DFT results

hexagonal zirconium cobalt silicide ZrCoSi (20-21) surface (space group P-62m, No. 189), without spin polarization; PBEsol; E$_{surf}$: 2.28 J/m^2
LuGaO3 (space group P63cm), (10-10) surface; r2SCAN; E$_{surf}$: 1.25 J/m^2